With r²SCAN, we obtain for Y4RhAl12 (Im-3m, no. 229) a mass per unit volume of 4.09 g/cm^3, a decomposition energy (negative if stable) of 22 meV per atom, a cohesive energy of 4.42 eV/atom and a total DOS at the Fermi energy of 0.27 per eV per atom. Calculations on DyZrB4 (P6/mmm, no. 191) with r²SCAN yield a volume per atom of 11.1 Å3/atom. Calculations on SiPS (Pnma, no. 62) with r²SCAN yield a volume per atom of 21.7 Å3/atom. Calculations on ordered Ta0.25Nb0.75C (Cmmm, no. 65) with r²SCAN yield an electrical resistivity at 300 K of 24.3 uOhm cm.